DFT results

The neutral carbon vacancy (next to 3 C and 1 Ge) in C7Ge [P-43m] (Ge-rich environment, 64 atoms per supercell) was studied in r²SCAN (remark: doubtful), where its formation energy E_f equals 0.54 eV. ScSn2SbSe5 [P3m1] was studied in rVV10, where its volume equals 27.3 A^3/atom.